| formula | symmetry | case | method | remark | result |
|---|---|---|---|---|---|
| Pd7InSb2 | #139 | - | SOGGA | - | density of states N(E) averaged over approximately E_F ± 0.2 eV 0.324 states/eV per atom |
| Y3Cu2Zn4 | #12 | - | HSE06 hybrid DFT | - | density of states N(E) averaged over approximately E_F ± 0.2 eV 0.655 states/eV per atom |
| Cr2Al3 | P4132 | (001) surface, 11.3 Å film | rev-vdW-DF2 | doubtful | density of states N(E) averaged over approximately E_F ± 0.2 eV 0.792 states/eV per atom; largest single-site spin moment (m_max) 1.889 Bohr magnetons |
| PtPb2(100) | #140 | t_film = 10.5 Å | AM05 | - | density of states N(E) averaged over approximately E_F ± 0.2 eV 0.656 states/eV per atom |
| InAu5Sb2(100) | #11 | t_film = 9.7 Å | WC | - | density of states N(E) averaged over approximately E_F ± 0.2 eV 0.404 states/eV per atom |
| Ti3Ru | #123 | - | HSE06 hybrid DFT | - | density of states N(E) averaged over approximately E_F ± 0.2 eV 0.832 states/eV per atom; ⟨v_F⟩ 3.586 10⁵ m/s |
| Pt3Ni2Au(110) | #123 | t_film = 7.7 Å | r2SCAN meta-GGA | - | density of states N(E) averaged over approximately E_F ± 0.2 eV 0.904 states/eV per atom; electron spin polarization in an energy window around E_F -48.13 %; largest single-site spin moment (m_max) 1.067 Bohr magnetons |
| HfMoAs(10-10) | #189 | t_film = 6.1 Å | r2SCAN meta-GGA | - | density of states N(E) averaged over approximately E_F ± 0.2 eV 0.705 states/eV per atom |
| BaAu2GaAl(100) | #129 | t_film = 9.2 Å | OFR2 | - | density of states N(E) averaged over approximately E_F ± 0.2 eV 0.676 states/eV per atom |
| MgYAl4 | #71 | - | HSE06 hybrid DFT | - | density of states N(E) averaged over approximately E_F ± 0.2 eV 0.308 states/eV per atom |
| La2Ru2Ga2C | C2/m | - | GGA-PBEsol | - | density of states N(E) averaged over approximately E_F ± 0.2 eV 0.576 states/eV per atom; modulus of rigidity (Hill average) 38.02 GPa; E_VRH 99.72 GPa; isotropic Poisson ratio (VRH) 0.312; longitudinal sound speed in the polycrystalline material 4.212 km/s; transverse elastic wave velocity in the polycrystal 2.204 km/s |
| Fe2Ge | - | (10-10)-oriented slab, roughly 11 Å in thickness, outermost Fe sites occupied by Ni | HSE06 hybrid DFT | - | density of states N(E) averaged over approximately E_F ± 0.2 eV 0.304 states/eV per atom; electron spin polarization in an energy window around E_F 12.96 %; largest single-site spin moment (m_max) 3.117 Bohr magnetons |
| BaCu2Al | #59 | - | TM | - | density of states N(E) averaged over approximately E_F ± 0.2 eV 0.591 states/eV per atom |
| Ti2WAl(110) | #123 | t_film = 6.8 Å | optB88-vdW | - | density of states N(E) averaged over approximately E_F ± 0.2 eV 1.255 states/eV per atom |
| BaRhIn2(001) | #63 | t_film = 4.0 Å | GGA-PBEsol | - | density of states N(E) averaged over approximately E_F ± 0.2 eV 1.329 states/eV per atom |
| La5PSb4(001) | #139 | t_film = 15.9 Å | r²SCAN+D4 | - | density of states N(E) averaged over approximately E_F ± 0.2 eV 0.088 states/eV per atom |
| La4Sn2O(100) | #139 | t_film = 12.1 Å | rev-vdW-DF2 | - | density of states N(E) averaged over approximately E_F ± 0.2 eV 1.177 states/eV per atom |
| Sc3SnO | #127 | - | r2SCAN meta-GGA | - | density of states N(E) averaged over approximately E_F ± 0.2 eV 0.690 states/eV per atom |
| UCuGa | #194 | - | r2SCAN meta-GGA | - | density of states N(E) averaged over approximately E_F ± 0.2 eV 0.850 states/eV per atom; electron spin polarization in an energy window around E_F 48.26 %; largest single-site spin moment (m_max) 2.301 Bohr magnetons |
| TiTa4Mo5(101) | #123 | t_film = 9.4 Å | HSE03 | doubtful | density of states N(E) averaged over approximately E_F ± 0.2 eV 0.730 states/eV per atom |
| MoRhP(010) | #62 | t_film = 3.9 Å | GGA-PBEsol | - | density of states N(E) averaged over approximately E_F ± 0.2 eV 1.200 states/eV per atom |
| IrRhZnGa(110) | #216 | t_film = 4.2 Å | rev-vdW-DF2 | - | density of states N(E) averaged over approximately E_F ± 0.2 eV 1.038 states/eV per atom |
| Zr3C2N | - | (10-10)-oriented slab, slab thickness ca. 8 Å, Miller indices {211} in the underlying cubic lattice, O substitution at the outermost C positions | TM | - | density of states N(E) averaged over approximately E_F ± 0.2 eV 0.481 states/eV per atom |
| Mg2Sn5(100) | #127 | t_film = 10.4 Å | r2SCAN meta-GGA | doubtful | density of states N(E) averaged over approximately E_F ± 0.2 eV 0.424 states/eV per atom |